First-principles data

Crystal  System  Method  Remark  O-O bond length [Å]  Highest harmonic wavenumber of the defect's atoms, with the host held [cm-1]  Mean Bader charge of that O [e]
O_i defect in amorphous Ga-Zn oxide, cation ratio Ga:Zn = 2:1  charge 0, as a peroxide ion, with O bonded to Ga at 1.95 Å, Zn at 2.03 Å, Ga at 2.03 Å, and O bonded to Ga at 1.99 Å, Zn at 2.22 Å  r2SCAN  a learned potential made the glass  1.477  873  -0.72